Computed values

compound & case & functional & intrinsic atomic orbital charge on Ti [e] & intrinsic atomic orbital charge on the 8-hydroxyquinolinate ligand [e] & mean intrinsic atomic orbital charge per water ligand [e] & intrinsic atomic orbital charge on the oxo ligand [e] & intrinsic atomic orbital charge on the most positive H [e] \\
\hline
aqueous species TiO(C$_9$H$_7$NO)(H$_2$O)$_4$²⁺ & distorted octahedral, singlet, ligand bound by 1 phenolic O, protonated at ring N; ligand, in any protonation state: 8-hydroxyquinolinate & ωB97M-V/SMD//B3LYP-D4 with no outer waters & 1.40 & 0.47 & 0.19 & -0.62 & 0.449 \\